At the PET-OMat-S (machine-learned potential) level, AgAl (space group Fd-3m) shows an E_f of 0.08 eV atom⁻¹.
According to rev-vdW-DF2, Ti3Nb3Al2C4 (space group P-3m1) has an E_f of -0.77 eV atom⁻¹.
At the DFT-PBE level, Bi2GaInO6 (space group P-6m2) shows an E_f of -1.25 eV atom⁻¹.
According to DFT-PBEsol, Cs2Pb2I3Br3 (space group Pmm2) has an E_f of -1.28 eV atom⁻¹.